Calculated properties

Ti2Zn2O5 (space group P21/m, no. 11) was studied in r2SCAN+U, where its formation energy equals -2.4 eV per atom.
A (1 3 0) slab of TiBaS3 (space group Cmc21, no. 36) was studied in r2SCAN meta-GGA, where its surface energy equals 0.4 J/m².
Within r2SCAN meta-GGA, InGe3N5 (space group P21) is found to have a theoretical least direct gap of 1.36 eV.
Within r2SCAN+rVV10, MoCu2Te5 (space group P-1, no. 2) is found to have a volume of 26 Å³ per atom.
CsK4BaMg8Ga8(NO)F48·2H2O (space group P1, no. 1) was studied in HSE06 hybrid DFT, where its theoretical band gap equals 3.4 eV.
Within r2SCAN+rVV10, HgBe4Se5 (space group C2) is found to have a volume of 19 Å³ per atom.
CoCuCaF7 (space group Imma, no. 74) was studied in r2SCAN+U, where its formation energy equals -2.6 eV per atom.
MnCo3Ga12 (space group Amm2) was studied in r2SCAN meta-GGA, where its bulk modulus equals 109 GPa.
AuYBaTe3 (space group Cmcm, no. 63) was studied in r2SCAN+rVV10, where its theoretical least direct gap equals 1.12 eV.
BaB3C2N (space group Cmcm) was studied in r2SCAN meta-GGA, where its volume equals 13 Å³ per atom.
N2H8Rb3Al4TaF22 (space group P1, no. 1) was studied in derived from DFT (r2SCAN), where its band gap of the r2SCAN run from which G0W0 starts equals 4.84 eV.
CuCoInO4 (space group Imma) was studied in r2SCAN+U, where its magnetic moment equals 0.0 μB per atom.
Sn2MnHf (space group P21, no. 4) was studied in r2SCAN meta-GGA, where its density equals 9.28 g/cm³, its energy above competing phases equals 91 meV/atom, its cohesive energy equals 4.16 eV/atom and its states at Fermi level equals 0.43 per eV per atom.
A (2 1 0) slab of AlW4 (space group I4/m, no. 87) was studied in r2SCAN meta-GGA, where its surface energy equals 3.2 J/m².
Al2TiTe5 (space group C2/m) was studied in PET-OMat, harmonic, on a structure that the potential relaxed and DFT didn't, where its lowest optical phonon at Γ (negative if imaginary) by a learned potential equals 18 cm⁻¹, its highest phonon at Γ without the LO shift by a learned potential equals 361 cm⁻¹, its lowest phonon among the waves that double the cell (negative if imaginary) by a learned potential equals 6 cm⁻¹, its most imaginary phonon (negative, or 0 if there is none) by a learned potential equals 0 cm⁻¹, its top of the phonon spectrum by a learned potential equals 363 cm⁻¹ and its mean phonon frequency by a learned potential equals 144 cm⁻¹.
Sn3Ca (space group Pm-3m, no. 221) was studied in DFT (PBEsol), where its magnetic moment equals 0.0 μB per atom.
ZrSb (space group Fm-3m, no. 225) was studied in r2SCAN+rVV10, where its formation energy equals -0.7 eV per atom.
MnNbC2 (space group R-3m, no. 166) was studied in r2SCAN meta-GGA (remark: the magnetic order is undecided), where its largest atomic moment equals 2.45 μB, its magnetisation equals 0.66 T, its size of the spin polarisation at Fermi level equals 28 % and its lead of parallel spins over the best other order equals 4 meV per magnetic atom.
Ge2Se3 (space group C2) was studied in r2SCAN+rVV10, where its magnetic moment equals 0.0 μB per atom.
Within HSE06 hybrid DFT, HgMnTe (space group P4/nmm) is found to have a largest atomic moment of 4.44 μB, a magnetisation of 0.00 T and a lead of parallel spins over the best other order of -217 meV per magnetic atom.
Cu7Ge8Sb5S24 (space group P1, no. 1) was studied in optB86b-vdW, where its magnetic moment equals 0.0 μB per atom.
WNa4Se4S (space group P21, no. 4) was studied in r2SCAN meta-GGA, where its theoretical least direct gap equals 0.64 eV.
Within r2SCAN meta-GGA, a (0001) slab of 2H-CrS2 is found to have an ionization energy of 6.4 eV.
Within r2SCAN+rVV10, YC (space group I-42d, no. 122) is found to have a volume of 16 Å³ per atom.
Within r2SCAN meta-GGA, AlLi2NF2 (space group P4/nmm, no. 129) is found to have a density of 3.18 g/cm³ and a cohesive energy of 4.76 eV/atom.
Within r2SCAN meta-GGA, TcTi2O6 (space group Imm2, no. 44) is found to have a shear modulus of 61 GPa and a Young's modulus of 166 GPa.
Within r2SCAN+rVV10, FeGa3O6 (space group P-6m2) is found to have a magnetic moment of 0.0 μB per atom.
Within r2SCAN meta-GGA, GaCaSb2 (space group Cm, no. 8) is found to have a volume of 30 Å³ per atom.
Cs3AsF7 (space group P4/mbm, no. 127) was studied in r2SCAN+rVV10, where its magnetic moment equals 0.0 μB per atom.
Within r2SCAN+rVV10, Sn3O4 (space group C2/m, no. 12) is found to have a formation energy of -1.6 eV per atom.
Sr2CuNiCoFeN4 (space group P1) was studied in r2SCAN meta-GGA, where its formation energy equals -0.2 eV per atom.
Within r2SCAN+rVV10, CdTe (space group Pnma, no. 62) is found to have a theoretical least direct gap of 0.86 eV. When CdTe (sphalerite, F-43m) is measured, the band gap is 1.5 eV (at Γ).